Q: What does HSE06 with spin-orbit coupling where it matters, over all directions give for orthorhombic Bi1 In1 S3 (space group Pnma) (carriers: electrons)?
A: The mean electron mass is 0.57 m_e.

Task: estimate the HSE06 with spin-orbit coupling where it matters, over all directions result for triclinic Nb2 Se9 (space group P-1).
Answer: mean electron mass 1.26 m_e

Task: estimate the HSE06 with spin-orbit coupling where it matters, over all directions result for BaSe2 (space group P63/mmc).
Answer: mean electron mass 1.17 m_e

Task: estimate the HSE06 with spin-orbit coupling where it matters, over all directions result for HgGa2Si2Se2 (space group R-3m).
Answer: mean electron mass 0.30 m_e

Q: What does HSE06 with spin-orbit coupling where it matters, over all directions give for rhombohedral Po1 Sn5 Te4 (space group R3m)?
A: The mean electron mass is 0.10 m_e.

Q: What does HSE06 with spin-orbit coupling where it matters give for LiBeSb (space group R3m)?
A: The mean electron mass is 0.38 m_e.

Task: estimate the HSE06 with spin-orbit coupling where it matters, over all directions result for orthorhombic Ag2 Mg1 Te2 (space group Fdd2) (carriers: both).
Answer: mean electron mass 0.13 m_e

Q: What does r2SCAN+rVV10, without spin-orbit coupling, over all directions give for orthorhombic Ag1 Al1 F5 In1 O1 (space group Imma)?
A: The mean electron mass is 0.54 m_e.

Task: estimate the HSE06 with spin-orbit coupling where it matters, over all directions result for ilmenite-type ZnTiO3 (carriers: electrons).
Answer: mean electron mass 3.05 m_e

Task: estimate the HSE06 with spin-orbit coupling where it matters, over all directions result for LiCu2Si3P3S3 (space group P31m) (carriers: electrons).
Answer: mean electron mass 0.33 m_e

Task: estimate the r2SCAN+rVV10, without spin-orbit coupling, over all directions result for KNbS2 (space group P-6m2).
Answer: mean electron mass 0.97 m_e

Q: What does r2SCAN, without spin-orbit coupling, over all directions give for orthorhombic Al2 Ga1 O6 Sc1 (space group Pna2_1)?
A: The mean electron mass is 0.49 m_e.

Task: estimate the HSE06 with spin-orbit coupling where it matters, over all directions result for tetragonal Ga1 Ge2 P1 (space group I-42d) (carriers: electrons).
Answer: mean electron mass 0.21 m_e

Q: What does HSE06 with spin-orbit coupling where it matters, over all directions give for rhombohedral ordered Ga1.5Al0.5O3 (space group R-3) (carriers: electrons)?
A: The mean electron mass is 0.30 m_e.

Q: What does r2SCAN+rVV10 give for HgCdAsBr (space group Pmma)?
A: The mean electron mass is 0.19 m_e.

Task: estimate the HSE06 with spin-orbit coupling where it matters, over all directions result for monoclinic As1 In1 Se3 (space group C2/m) (carriers: electrons).
Answer: mean electron mass 0.26 m_e

Task: estimate the HSE06 with spin-orbit coupling where it matters, over all directions result for monoclinic S1 Se2 Zr1 (space group P2_1/m) (carriers: both).
Answer: mean electron mass 0.24 m_e

Task: estimate the r2SCAN+rVV10, without spin-orbit coupling, over all directions result for orthorhombic Hg1 Se1 (space group Pnma).
Answer: mean electron mass 0.28 m_e
Measurements on Hg1 Se1 (zinc blende, F-43m) find an electron mass of 0.03 m_e.

Q: What does r2SCAN, without spin-orbit coupling, over all directions give for cubic Mn1 S8 V4 (space group F-43m)?
A: The mean electron mass is 2.12 m_e.

Q: What does HSE06 with spin-orbit coupling where it matters, over all directions give for rock-salt SnTe?
A: The mean electron mass is 0.14 m_e.

Q: What does HSE06 with spin-orbit coupling where it matters, over all directions give for MgAs2Cl2 (space group R-3m)?
A: The mean electron mass is 0.34 m_e.

Task: estimate the HSE06 with spin-orbit coupling where it matters, over all directions result for triclinic Be3 P4 Se1 Sn2 (space group P1).
Answer: mean electron mass 0.42 m_e

Task: estimate the r2SCAN, without spin-orbit coupling, over all directions result for cubic Ca3 Lu2 O12 Si3 (space group Ia-3d).
Answer: mean electron mass 0.65 m_e

Q: What does HSE06 with spin-orbit coupling where it matters, over all directions give for trigonal Be1 Ga1 N1 S1 (space group P3m1)?
A: The mean electron mass is 0.31 m_e.